Simulation summary

β-Ga2O3 (space group C2/m), Ti on Ga's site next to interstitial H, charge +1, spin 1/2, on the Ga site with 6 O at a mean 2.00 Å, about C1 symmetry, nucleus: Ti with 6 O at 1.95 to 2.21 Å, part of the defect and with the most spin by r²SCAN on HSE06 geometries → local spin population from Voronoi analysis 0.898 electrons
m-hafnium oxide, Mg_{Hf}–Li_{i}, charge 0, spin 1/2, about C1 symmetry, nucleus: Hf with 7 O at 2.03 to 2.23 Å, 2.18 Å from the atom with the most spin by PBEsol on HSE06 geometries (remark: this charge is never the stable one) → local spin population from Voronoi analysis -0.010 electrons
hexagonal lanthanum oxide (space group P-3m1, trigonal), Co_{La}, charge +1, spin 5/2, about C3v symmetry, nucleus: Co with 4 O at 1.79 to 1.84 Å, part of the defect and with the most spin by r²SCAN on HSE06 geometries → local spin population from Voronoi analysis 3.132 electrons
ordered Hf0.5Zr0.5O2 (space group Pc, monoclinic), Al_{Hf}–Al_{Zr}, polar orthorhombic phase, Hf and Zr in alternate (001) planes, charge -1, spin 1/2, about C1 symmetry, nucleus: Hf with 7 O at 2.00 to 2.42 Å, 2.42 Å from the atom with the most spin by HSE06 (remark: this charge is never the stable one) → local spin population from Voronoi analysis -0.008 electrons, d contribution to the site's PAW-sphere spin magnetisation -0.007 electrons
4H-silicon carbide, Cl_{C}–P_{Si}, 4H polytype, charge -1, spin 1/2, on the hexagonal site of C and the quasi-cubic site of Si, about C1 symmetry, nucleus: C with 4 Si at 1.84 to 1.89 Å, 1.84 Å from the atom with the most spin by PBEsol on HSE06 geometries → local spin population from Voronoi analysis 0.033 electrons
zinc-blende gallium arsenide, Si_{As}–V_{Ga}, charge -1, spin 1/2, about Cs symmetry, nucleus: Ga with 4 As at 2.45 to 2.47 Å, 2.46 Å from the atom with the most spin by PBEsol on HSE06 geometries (remark: this charge is never the stable one; not a gapped ground state in this method) → local spin population from Voronoi analysis 0.011 electrons
diamond-cubic Ge (space group Fd-3m), Bi on Ge's site next to C on Ge's site, at the measured lattice, charge 0, spin 1/2, about C3v symmetry, nucleus: Ge with 3 Ge at 2.43 Å and 1 Bi at 2.72 Å, 4.47 Å from the atom with the most spin, mean of 3 alike by HSE06 → local spin population from Voronoi analysis 0.081 electrons, s-orbital spin population in the atom's PAW sphere 0.006 electrons, p-projected spin magnetization within the atom's PAW sphere 0.036 electrons
zinc-blende SiGe (space group F-43m), Y on Si's site, an ordered alloy, charge 0, spin 1/2, about Cs symmetry, nucleus: Ge with 4 Si at 2.40 to 2.42 Å, 3.24 Å from the atom with the most spin by HSE06 (remark: sensitive to the k-mesh) → local spin population from Voronoi analysis 0.024 electrons, s-orbital spin population in the atom's PAW sphere 0.003 electrons, p-projected spin magnetization within the atom's PAW sphere 0.005 electrons, d contribution to the site's PAW-sphere spin magnetisation 0.004 electrons